Computed values

| Formula | Symmetry | Theory | Result |
|---|---|---|---|
| CaSrPBr | R3m | r2SCAN | θD from elastic constants 271.1 K |
| InFe6Sb | P4/mmm | SCAN+rVV10 | average DOS within approximately ±0.2 eV of the Fermi level 0.434 states/eV per atom; electron spin polarization in an energy window around EF -19.94 %; highest spin magnetic moment among all atomic sites 2.781 μB |